Simulation summary

## Sn2GeSi (space group P3m1)
GGA-PBEsol results
C13: 33.94 GPa
C33: 112.5 GPa
C44: 22.85 GPa
ν_VRH: 0.319
H_V (empirical estimate): 3.285 GPa
speed of sound (longitudinal, polycrystalline): 4.009 km s⁻¹

## AlGaInP3 (space group P3m1)
GGA-PBEsol results
C13: 42.15 GPa
C33: 156.7 GPa
C44: 36.94 GPa

## PdBeF6 (space group R-3)
GGA-PBE results
C13: 44.40 GPa
C33: 143.0 GPa
C44: 52.91 GPa
ν_VRH: 0.204
speed of sound (longitudinal, polycrystalline): 5.017 km s⁻¹
polycrystalline transverse sound velocity: 3.058 km s⁻¹

## MgZnSe2 (space group P63mc)
AM05 results
C13: 33.63 GPa
C33: 88.02 GPa
C44: 16.36 GPa
ν_VRH: 0.332
speed of sound (longitudinal, polycrystalline): 4.311 km s⁻¹
polycrystalline transverse sound velocity: 2.160 km s⁻¹

## Li4SSe (space group R-3m)
GGA-PBE results
C13: 17.89 GPa
C33: 78.61 GPa
C44: 28.79 GPa
ν_VRH: 0.196
speed of sound (longitudinal, polycrystalline): 5.806 km s⁻¹
polycrystalline transverse sound velocity: 3.572 km s⁻¹

## AgPtMg2 (space group P4/mmm)
GGA-PBEsol results
C13: 90.31 GPa
C33: 96.12 GPa
C44: 68.37 GPa
ν_VRH: 0.375

## BiSbSe2Te (space group R3m)
PBE+D3(BJ) results
C13: 26.32 GPa
C33: 47.76 GPa
C44: 33.14 GPa

## PbZnPdRu (space group P4mm)
GGA-PBEsol results
C13: 120.2 GPa
C33: 207.7 GPa
C44: 41.93 GPa
ν_VRH: 0.371
speed of sound (longitudinal, polycrystalline): 4.085 km s⁻¹
polycrystalline transverse sound velocity: 1.851 km s⁻¹

## BaLi4N2 (space group I4_1/amd)
GGA-PBE results
C13: 23.07 GPa
C33: 119.3 GPa
C44: 9.02 GPa

## ZnPdTi2 (space group P4mm)
GGA-PBE results
C13: 114.7 GPa
C33: 161.6 GPa
C44: 85.36 GPa
ν_VRH: 0.321
speed of sound (longitudinal, polycrystalline): 5.354 km s⁻¹
polycrystalline transverse sound velocity: 2.751 km s⁻¹

## Hg2Zn2Se2TeS (space group R3m)
LDA results
remark: doubtful
C13: 51.77 GPa
C33: 105.8 GPa
C44: 13.34 GPa

## Sn2ZnNi (space group P-3m1)
GGA-PBEsol results
C13: 52.33 GPa
C33: 161.5 GPa
C44: 47.00 GPa

## Ga2InB2P5 (space group I-4m2)
GGA-PBEsol results
C13: 69.48 GPa
C33: 195.3 GPa
C44: 76.34 GPa
ν_VRH: 0.245
H_V (empirical estimate): 9.558 GPa
speed of sound (longitudinal, polycrystalline): 6.716 km s⁻¹

## SnCdPt2 (space group P-6m2)
LDA results
C13: 118.2 GPa
C33: 280.1 GPa
C44: 67.48 GPa
ν_VRH: 0.421

## GaBP2 (space group P3m1)
GGA-PBE results
C13: 35.72 GPa
C33: 291.7 GPa
C44: 65.34 GPa
ν_VRH: 0.196
H_V (empirical estimate): 11.86 GPa
speed of sound (longitudinal, polycrystalline): 7.508 km s⁻¹

## AlGa4P4As (space group R3m)
GGA-PBEsol results
C13: 39.75 GPa
C33: 166.6 GPa
C44: 43.58 GPa
ν_VRH: 0.249
H_V (empirical estimate): 7.485 GPa
speed of sound (longitudinal, polycrystalline): 6.046 km s⁻¹

## GaInSSe (space group R3m)
PBE+D3(BJ) results
C13: 12.79 GPa
C33: 37.51 GPa
C44: 11.42 GPa

## Ga4TeSe3 (space group P3m1)
PBE+D3(BJ) results
C13: 9.97 GPa
C33: 37.11 GPa
C44: 9.26 GPa

## Al4P3As (space group R3m)
GGA-PBE results
C13: 39.63 GPa
C33: 156.6 GPa
C44: 39.85 GPa
ν_VRH: 0.259
H_V (empirical estimate): 6.824 GPa
speed of sound (longitudinal, polycrystalline): 7.222 km s⁻¹

## Mg3H2Cl4 (space group I4/mmm)
GGA-PBEsol results
C13: 5.58 GPa
C33: 68.05 GPa
C44: 8.73 GPa
ν_VRH: 0.262
speed of sound (longitudinal, polycrystalline): 5.014 km s⁻¹
polycrystalline transverse sound velocity: 2.846 km s⁻¹

## WSiC2 (space group P3m1)
GGA-PBEsol results
C13: 130.5 GPa
C33: 496.3 GPa
C44: 71.96 GPa

## AlGaInN3 (space group P3m1)
GGA-PBEsol results
C13: 96.31 GPa
C33: 344.3 GPa
C44: 68.35 GPa
ν_VRH: 0.288
H_V (empirical estimate): 12.58 GPa

## In5P4As (space group R3m)
LDA results
C13: 39.47 GPa
C33: 127.2 GPa
C44: 28.29 GPa

## Zn3STe2 (space group P3m1)
GGA-PBEsol results
C13: 32.82 GPa
C33: 113.3 GPa
C44: 21.10 GPa